Simulation summary

When a slab model of the orthorhombic Pca21 Hf<sub>0.5</sub>Zr<sub>0.5</sub>O<sub>2</sub> (001) surface (free-standing, 6 cation layers) (polar axis c, Hf and Zr in alternate planes, 1×2 cell, with 1 × (O²⁻ added on the positive face and O²⁻ taken off on the negative face) per 53 Å² cell) is calculated with r2SCAN+rVV10 (remark: not checked against measurements; it may have no barrier to the lower form; rough, as the bare film leaves this phase; only metastable), the energy change from the bare film (per pair of charges put on the faces, negative if favorable) is 2.815 eV.
When the surface reaction CH<sub>2</sub>NCH<sub>2</sub>* → CH<sub>2</sub>NCH* + H* over η2-CuAl(001) (Al/Cu termination, b < c < a setting) is calculated with r2SCAN+rVV10//rev-vdW-DF2 (remark: the same calculation in rev-vdW-DF2 missed its lab check; only an estimate, as no saddle converged), the activation barrier from the adsorbed reactant is 0.94 eV.
When the band of the rock of CH3 bonded to Si (mixed with the antisymmetric Si-C stretch of CH3 bonded to Si; the 3rd highest in wavenumber of 3 such; 2 modes per cell) at the reacting site before the step O-SiMe3* + Sn(NMe2)4 → O-Sn(NMe2)3* + SiMe3(NMe2) (earlier: SiMe3(NMe2) binds at O-H and loses NMe2 as HNMe2) on (101) surface of α-cristobalite SiO<sub>2</sub> with 4.9 Q³ silanols/nm² (1.6 nm² cell) is calculated with r2SCAN+rVV10 (remark: such values missed their lab check in r2SCAN+rVV10), the harmonic wavenumber (intensity-weighted mean) is 676 cm-1 and the harmonic wavenumber with D in place of H is 518 cm-1.
We ran LAK on r2SCAN geometries on an O atom (bonded to 3 Ga; 3.66 Å from the defect) at an O vacancy holding two H (charge 0; as two H on metals; the missing O was bonded to 3 Ga; nearest metals Ga at 1.7 Å, Ga at 1.9 Å, Ga at 2.1 Å, Zn at 2.9 Å and Ga at 3.0 Å) in gallium zinc oxide (amorphous, 5 Ga per 1 Zn) (remark: such values missed their lab check; a learned potential made the glass) and found that its quadrupole coupling C_Q of ¹⁷O is 4.51 MHz.
We ran RPBE on r2SCAN geometries on the recoil ejection of F from the surface of rearranged form of amorphous InGaZnO4 with OH, then modified (OH replaced by F: 1.7 per nm²) (kick along the outward normal to the F atom, which has 1 F-In bond to the surface and lies 0.55 Å below the highest atom, 1.16 nm² cell at 0 K) (remark: not checked against measurements; a learned potential made the glass) and found that its frozen-atom removal energy (to take neutral F far away with every atom frozen) is 4.83 eV.
When amorphous In-Zn oxide (In:Zn = 5:1) (defect-free) is calculated with HSE06 on r2SCAN geometries (remark: such values missed their lab check, which had only other elements; a learned potential made the glass), the mean size of the quadrupole coupling C_Q of ¹¹⁵In (mean over 7 quenched samples) is 214 MHz, the mean size of the quadrupole coupling C_Q of ¹¹⁵In (lowest of 7 quenched samples) is 198 MHz, the mean size of the quadrupole coupling C_Q of ¹¹⁵In (highest of 7 quenched samples) is 222 MHz and the scatter (1σ) of the mean size of the quadrupole coupling C_Q of ¹¹⁵In (over 7 quenched samples) is 8 MHz.
When the band of the bend of SiH bonded to Ge and two Si (2 modes per cell) at the reacting site after the step SiH3Cl(g) → SiH2Cl* + H* (at the two atoms of one dimer (bare Si and bare Ge)) on (2×1) reconstruction of clean Si(001) (2.4 nm² cell) is calculated with rev-vdW-DF2 (remark: not checked against measurements; the product may have lower forms), the infrared intensity (per cell, field normal to the surface) is 0.3 km/mol.
We ran RPBE on rescaled rev-vdW-DF2 geometries on a single Nb_Ti substitution 2.2 Å below the (100) surface of TiN (remark: the same calculation in rev-vdW-DF2 missed its lab check on pure metals; run without spin, though it may be magnetic) and found that its substitution energy (Nb taken from solid Nb, Ti returned to solid Ti) is 1.41 eV.